Compound & Case & Theory & Remark & Result \\
\hline
amorphous HfO$_2$ film surface with an areal OH density of 6.7/nm² & reaction O-H* + Mo(NtBu)2(NMe2)2 → O-Mo(NtBu)2(NMe2)* + HNMe2 (Mo(NtBu)2(NMe2)2 = bis(tert-butylimido)bis(dimethylamido)molybdenum), cell footprint 2.39 nm² & r2SCAN+rVV10 & one patch of a glass that a learned potential made & H-N distance at the transition state (a bond that the reaction forms) 1.44 Å; Mo-O distance at the transition state (a bond that the reaction forms) 2.19 Å; O-H distance at the transition state (a bond that the reaction breaks) 1.11 Å; Mo-N distance at the transition state (a bond that the reaction breaks) 2.13 Å; lower bound on the transition state's imaginary frequency 553 cm-1; zero-point correction to the transition-state energy (relative to the separated reactants) 0.04 eV \\
OH-terminated wurtzite ZnO(0001) with a bridging hydroxyl density of 5.6 nm⁻² & reaction C6H6N* + H* → aniline at a full inhibitor layer of aniline (bound by aniline + OH* → C6H6N* + H2O; 4.9 per nm²), cell footprint 1.44 nm² & r2SCAN+rVV10 & the polar slab has an unscreened field & H-N distance at the transition state (a bond that the reaction forms) 1.19 Å; O-H distance at the transition state (a bond that the reaction breaks) 1.44 Å; N-Zn distance at the transition state (a bond that the reaction breaks, shorter of two) 2.34 Å; N-Zn distance at the transition state (a bond that the reaction breaks, longer of two) 2.86 Å; lower bound on the transition state's imaginary frequency 670 cm-1; zero-point correction to the activation barrier -0.09 eV \\
TiN (100), bare & reaction MoO2(acac)2 → C10H13MoO6* + H* (by C-H scission, with the H going to the surface's N; MoO2(acac)2 = bis(acetylacetonato)dioxomolybdenum), cell footprint 1.78 nm² & r2SCAN+rVV10 & crowded by its periodic images & H-N distance at the transition state (a bond that the reaction forms) 1.28 Å; C-H distance at the transition state (a bond that the reaction breaks) 1.46 Å; lower bound on the transition state's imaginary frequency 1341 cm-1 \\
uncovered cubic TaN(100) in a distorted form & reaction pyridine → C5H4N* + H* (by C-H scission, with the H going to the surface's N), cell footprint 1.54 nm² & r2SCAN+rVV10 & a structure isn't fully relaxed; the ideal slab's distortion is peculiar to this cell & H-N distance at the transition state (a bond that the reaction forms) 1.17 Å; C-H distance at the transition state (a bond that the reaction breaks) 1.57 Å; lower bound on the transition state's imaginary frequency 1053 cm-1 \\
amorphous Si3N4 with 4.3 NH2 and 4.3 NH per nm², carrying the product of N-H* + Ru(dmpd)2 → N-Ru(dmpd)* + Hdmpd & reaction Ru(dmpd)* + H2 → RuH(dmpd)* + H* (with that H on an atom that held the fragment), cell footprint 1.16 nm² & r2SCAN+rVV10 & one patch of a glass that a learned potential made; the precursor's own reaction is doubtful; the slab has a lower form & H-N distance at the transition state (a bond that the reaction forms) 1.42 Å; Ru-H distance at the transition state (a bond that the reaction forms) 1.77 Å; H-H distance at the transition state (a bond that the reaction breaks) 1.01 Å; lower bound on the transition state's imaginary frequency 1066 cm-1; zero-point correction to the transition-state energy (relative to the separated reactants) 0.11 eV \\